β-CdP2 was studied in r2SCAN+rVV10, where its formation energy equals -0.18 eV/atom.

Rb2PdF5 (space group P4/mmm) was studied in DFT-r2SCAN, where its formation energy equals -2.35 eV/atom.

Within DFT-r2SCAN, MgNa4Se6Si2 (space group C2) is found to have a formation energy of -1.13 eV/atom.

Within r2SCAN+rVV10, KNaO4S (space group P3m1) is found to have a formation energy of -2.04 eV/atom.

Within DFT-r2SCAN, Ag3AsPd6 (space group C2/m) (no spin) is found to have a formation energy of -0.16 eV/atom.

Within r2SCAN+rVV10, MoO6Pb3 (space group C2/c) is found to have a formation energy of -1.69 eV/atom.

YGaTeO6 (space group P-31c) was studied in DFT-r2SCAN, where its formation energy equals -2.26 eV/atom.

Within r2SCAN+rVV10, SbSnTe3 (space group R3m) is found to have a formation energy of -0.17 eV/atom.

Within r2SCAN+U, CrGaMgO4 (space group P4122) is found to have a formation energy of -2.56 eV/atom.

BMgNaO3 (space group P63/mmc) was studied in DFT-r2SCAN, where its formation energy equals -2.61 eV/atom.

Al2CaO4 (space group P6322) was studied in DFT-HSE06, where its formation energy equals -3.04 eV/atom. Experimentally, Al2CaO4 (orthorhombic) has a formation enthalpy of -3.444 eV/atom.

CuMg2O8V2 (space group P21/c) was studied in r2SCAN+U, where its formation energy equals -2.40 eV/atom.